Calculated properties

Compound & Case & Method & Remark & Result \\
\hline
1,3-dimethylimidazol-2-ylidene adsorbed on bare Cu2O(111) & non-dissociative adsorption, θ = 0.81 nm⁻² & r2SCAN+rVV10 & at best metastable, as a reacted form is lower in r2SCAN+rVV10 & energy cost of deforming the surface to its adsorbed geometry 0.69 eV; molecular deformation energy on adsorption 0.12 eV; adsorbate-surface interaction energy E$_{int}$ at the adsorbed geometry -3.51 eV; non-local dispersion part of the adsorption energy -0.43 eV \\
Cl$_2$ on clean amorphous InGaZnO$_4$ & non-dissociative adsorption, θ = 0.86 nm⁻² & r2SCAN+rVV10 & partly dissociated, with a bond stretched by over 18%; one small patch, and a learned potential made the glass; at best metastable, as a reacted form is lower in r2SCAN+rVV10 & energy cost of deforming the surface to its adsorbed geometry 0.80 eV; molecular deformation energy on adsorption 0.82 eV; adsorbate-surface interaction energy E$_{int}$ at the adsorbed geometry -2.71 eV; non-local dispersion part of the adsorption energy -0.24 eV; ΔZPVE upon adsorption 0.03 eV; highest harmonic vibrational frequency of the adsorbate 406 1/cm \\
pyridine adsorbed on bare Cu(111) & coverage 1.14 per nm², intact & r2SCAN+rVV10 & - & energy cost of deforming the surface to its adsorbed geometry 0.09 eV; molecular deformation energy on adsorption 0.02 eV; adsorbate-surface interaction energy E$_{int}$ at the adsorbed geometry -1.09 eV; non-local dispersion part of the adsorption energy -0.34 eV \\
1,2,4-triazole adsorbed on Ru(0001), with a full layer of H in fcc hollows & coverage 0.99 per nm², intact & r2SCAN+rVV10 & - & energy cost of deforming the surface to its adsorbed geometry 0.26 eV; molecular deformation energy on adsorption 0.02 eV; adsorbate-surface interaction energy E$_{int}$ at the adsorbed geometry -0.74 eV; non-local dispersion part of the adsorption energy -0.34 eV \\